Computed values

When Ag2ZnCl4 (space group C2) is calculated with DFT (r2SCAN), the calculated band gap E_g is 2.6 eV. We ran AM05 on HfFeNi6 (space group P4/mmm, #123) (+1% strain applied along the [001] axis) and found that its net magnetization is 0.6 μB per atom. We ran r²SCAN+D3(BJ) on SnPt4S7Se3 (space group P3m1, #156) (at a pressure of 3 GPa) and found that its mean atomic volume is 19 Å³ per atom. When Sn2Cd3Se2Te3 (space group R-3m, #166) is calculated with DFT (r2SCAN), the mean atomic volume is 28 Å³ per atom. When CaLaN (space group P4/nmm, #129) is calculated with SG4, the mean atomic volume is 26 Å³ per atom. We ran WC on ZrTa2Fe3 (space group P4/mmm) (no spin) (remark: doubtful: it includes the strain energy of another functional's geometry) and found that its ΔE relative to the FM-initialized calculation is 44.56 meV per Fe atom. When C10H22 (space group P-1) is calculated with HSE06+D3(BJ), the heat of formation is -0.2 eV/atom. We ran CHGNet 0.3.0 (machine-learned potential) on Sr2RuMnO6 (space group P4/mbm, #127) and found that its highest Gamma-point phonon wavenumber of the calculated cell is 600.3 cm-1 and its configurational energy (I4/m ordering taken as zero) is -0.936 meV atom⁻¹. When Ta2GaC (space group R-3m, #166) is calculated with DFT (r2SCAN) (remark: doubtful), the unit-cell parameter c is 20.43 angstrom. We ran PET-MAD-S 1.6 (machine-learned potential) on Cs2AgAuTe2 (space group P-6m2, #187) and found that its arithmetic mean of the Voigt and Reuss shear moduli is 13.98 GPa, its Hill-averaged Young's modulus is 35.45 GPa, its C11 is 62.25 GPa, its C12 is 28.05 GPa, its C13 is 14.11 GPa and its C33 is 24.49 GPa. We ran DFT (PBEsol) on CrIr3 (space group P63/mmc) and found that its density of states N(E) averaged over approximately E_F ± 0.2 eV is 0.790 states/eV per atom, its degree of spin polarisation around E_F is 22.68 %, its largest local magnetic moment (spin contribution) is 0.617 μ_B, its magnetocrystalline anisotropy K per atom (K > 0 for an easy axis) is -0.089 meV atom⁻¹, its magneto-crystalline anisotropy energy (MAE) per volume (positive values favour an easy axis) is -1.066 MJ/m³ and its orbital magnetic moment μ_L of the most magnetic species is 0.045 μ_B. We ran DFT (r2SCAN) on MgFePdPt (space group Pmmm) and found that its net magnetization is 0.9 μB per atom. When Fe6GeO8 (space group Fm-3m, #225) (at a pressure of 6 GPa) is calculated with hybrid DFT (HSE06), the net magnetization is 0.8 μB per atom. When Nb6FeBi2 (space group P-62m) is calculated with hybrid DFT (HSE06), the calculated band gap E_g is 0.0 eV. We ran N12 on Ru9Al (space group P-6m2, #187) and found that its calculated band gap E_g is 0.0 eV. When ordered In0.4Al0.6N (space group C2/m, #12) (-1% equibiaxial strain in (001)) is calculated with DFT (LDA), the calculated smallest direct gap is 2.161 eV.